When ordered W0.5Mo0.5O3 (P-1, No. 2) is calculated with r2SCAN+U+rVV10, the atomic volume is 13 Å³ per atom.